Task: estimate the r2SCAN meta-GGA result for a N atom occupying an O lattice site paired with an O vacancy defect in ordered Hf$_{0.5}$Zr$_{0.5}$O$_2$ [Pc] (polar orthorhombic phase, Hf and Zr in alternate (001) planes, charge +1, on the O site with 2 Hf at 2.04 to 2.13 Å and 1 Zr at 2.17 Å and the O site with 2 Hf at 2.13 to 2.25 Å and 2 Zr at 2.13 to 2.26 Å) (remark: such values missed their lab check, which had only other elements).
Answer: initial-state Hf 4f core-level shift ΔE$_B$ with respect to the perfect crystal for the atom at 1.9 Å from the defect centre -0.32 eV, initial-state Zr 3d core-level shift ΔE$_B$ with respect to the perfect crystal for the atom at 2.0 Å from the defect centre -0.17 eV, initial-state Hf 4f core-level shift ΔE$_B$ with respect to the perfect crystal for the atom at 2.7 Å from the defect centre 0.02 eV, initial-state Zr 3d core-level shift ΔE$_B$ with respect to the perfect crystal for the atom at 3.2 Å from the defect centre 0.15 eV, initial-state Hf 4f core-level shift ΔE$_B$ with respect to the perfect crystal for the atom at 3.4 Å from the defect centre 0.39 eV and initial-state Zr 3d core-level shift ΔE$_B$ with respect to the perfect crystal for the atom at 4.7 Å from the defect centre 0.29 eV

Q: What does r2SCAN meta-GGA give for a C atom occupying an O lattice site paired with a Mg atom occupying a Hf lattice site in baddeleyite-type hafnium oxide (charge +2, on the O site with 3 Hf at 2.04 to 2.14 Å) (remark: such values missed their lab check, which had only other elements)?
A: The initial-state Hf 4f core-level shift ΔE$_B$ with respect to the perfect crystal for the atom at 2.9 Å from the defect centre is 0.45 eV, the initial-state Hf 4f core-level shift ΔE$_B$ with respect to the perfect crystal for the atom at 3.0 Å from the defect centre is 0.37 eV, the initial-state Hf 4f core-level shift ΔE$_B$ with respect to the perfect crystal for the atom at 3.3 Å from the defect centre is 0.89 eV, the initial-state Hf 4f core-level shift ΔE$_B$ with respect to the perfect crystal for the atom at 3.4 Å from the defect centre is 0.60 eV and the initial-state Hf 4f core-level shift ΔE$_B$ with respect to the perfect crystal for the atom at 4.1 Å from the defect centre is 0.75 eV.